Simulation summary

gaseous HfH2F, name: fluorodihydridohafnium
functional: ωB97M-V//ωB97X-D3(BJ)
hafnium 5d content of the orbital containing the added electron in the relaxed negative ion: 60 %
hafnium 6s content of the orbital containing the added electron in the relaxed negative ion: 33 %
fraction of the excess-electron orbital not spanned by the occupied free-atom shells at the anion equilibrium geometry: 6 %
rms radius of the anion orbital holding the extra electron after geometry relaxation: 2.1 Å

gaseous HfHCl2, name: dichlorohydridohafnium
functional: ωB97M-V//ωB97X-D3(BJ)
hafnium 5d content of the orbital containing the added electron in the relaxed negative ion: 57 %
hafnium 6s content of the orbital containing the added electron in the relaxed negative ion: 35 %
fraction of the excess-electron orbital not spanned by the occupied free-atom shells at the anion equilibrium geometry: 6 %
rms radius of the anion orbital holding the extra electron after geometry relaxation: 2.0 Å

gaseous HfBr4, name: hafnium tetrabromide
functional: ωB97M-V//ωB97X-D3(BJ)
hafnium 5d content of the orbital containing the added electron in the relaxed negative ion: 62 %
hafnium 6s content of the orbital containing the added electron in the relaxed negative ion: 14 %
bromine 4p content of the orbital containing the added electron in the relaxed negative ion: 13 %
fraction of the excess-electron orbital not spanned by the occupied free-atom shells at the anion equilibrium geometry: 10 %
rms radius of the anion orbital holding the extra electron after geometry relaxation: 1.8 Å